Computed values

4H-SiC (P6₃mc), W at an interstitial site, 4H polytype, charge +1, spin 1/2, about C3v symmetry, nucleus: C with 4 Si at 1.82 to 2.05 Å and 1 W at 2.19 Å, 2.19 Å from the atom with the most spin, mean of 3 alike by PBEsol on HSE06 geometries => isotropic ¹³C hyperfine coupling constant 0.43 MHz, ¹³C anisotropic hyperfine parameter b (A∥ = a + 2b) 5.46 MHz, spin density integrated over the atom's Voronoi cell 0.069 electrons